reaction Ni(CH2CHCH)(Cp)* → Ni(Cp)* + CH2CHCH* on Al-terminated Ni2Al3(10-11) by optB88-vdW//rev-vdW-DF2 (remark: this method puts whole depositions too far uphill) => reaction energy (each species adsorbed separately) -0.98 eV
Ru(101̄0) with its terrace covered by 1.1 Cl per nm², etch step *RuCl + *Cl → RuCl2(g) (the Ru is an adatom, and takes Cl from the terrace), 0.92 nm² cell by RPBE//r2SCAN+rVV10 (remark: not checked against measurements; its electronic state is in doubt; r2SCAN+rVV10's magnetism here may be an artefact) => reaction energy (to the adsorbed products, before desorption) 0.36 eV, reaction energy (to the adsorbed product in its lowest form found) 0.06 eV
AlF₂I(a) → AlFI(a) + F(a) on the Al-terminated (100) face of NiAl by rev-vdW-DF2 (remark: this method puts whole depositions too far uphill) => reaction energy (each species adsorbed separately) 0.16 eV
otherwise clean Ge(001)-2×1, reaction SiHCl2* → SiHCl* + Cl* (decomposition of an adsorbed fragment; the group's Cl moves to a surface Ge atom that is bonded to its site, and its Si atom bonds to a surface Ge atom that is bonded to its site) at neighbouring atoms of two dimers in one row (Ge-SiHCl2 and Ge-H), 2.56 nm² cell by r2SCAN+rVV10 (remark: not checked against measurements; a state with two lone dangling bonds may have a lower, spin-polarized form; the reference surface relaxed to a lower form) => reaction energy 0.34 eV
Al₃O₃N (amorphous), reaction Al-O + NH3 → Al-NH2 + H-O of one molecule with one Al-O bond, at one 1.77 Å bond picked as typical, with the attacked Al bonded to 3 O and 1 N, and the leaving O to 3 Al at angles of 112° and 114° to the bond by rev-vdW-DF2 on r2SCAN+rVV10 geometries (remark: the same calculation in r2SCAN+rVV10 missed its lab check on reaction energies; a learned potential made the glass; other bonds change too; the search is unsure in glasses with a metal; the attacked bond doesn't fully break) => reaction energy (from the free gas and the empty glass, negative if favourable) 2.32 eV
hydroxylated MgO(111) with 13.1 bridging OH groups nm⁻², reaction O-Mg(C5H5)* + O3 → O-Mg(C5H5O3)* (oxidant's insertion; following O-H* + MgCp2 → O-Mg(C5H5)* + CpH; the grafted Mg is bonded to one O and two OH of the surface), 0.91 nm² cell by RPBE//r2SCAN+rVV10 (remark: not checked against measurements) => reaction energy (from the separated reactants to the product) -0.40 eV
diamond(100)(2×1) with each dimer atom capped by one H, etch step (*C)2(*CH)CH + F(g) → (*C)2(*CH)C• + HF(g) (F• taking H), 1.01 nm² cell by RPBE//r2SCAN+rVV10 (remark: not checked against measurements) => reaction energy (from the separated reactants to the separated products) -1.53 eV
the reaction MoCl5* → MoCl4* + Cl* on Mo(321) precovered with 7.2 Cl per nm², 1.11 nm² cell by r2SCAN+rVV10//rev-vdW-DF2 (remark: this method puts whole depositions too far uphill; the layer rearranges into a higher form than its reference, and a lower one may exist; an adsorbed state may be short-lived; it may split as it lands) => reaction energy (each species adsorbed separately) -2.11 eV